First-principles data

With rev-vdW-DF2, we obtain for the reaction Ti(N(CH3)2)2(C2H5)Cl* → Ti(N(CH3)2)2Cl* + C2H5* on Al-terminated γ-TiAl(110) (remark: this method puts whole depositions too far uphill) a reaction energy relative to isolated adsorbed species, without coadsorbate interactions of -0.04 eV. Calculations on gaseous Al(Me-amd)(CH3)2 (Me-amd: N,N'-dimethylacetamidinate) with PBE0-D3(BJ) yield a μ of 3.95 D, a HOMO energy (E_HOMO) of -6.21 eV, a computed ΔE_HOMO-LUMO of 5.80 eV, a zero-point energy, E_ZPE of 532.5 kJ/mol and a standard entropy S° at 298 K of 486 J/(mol K).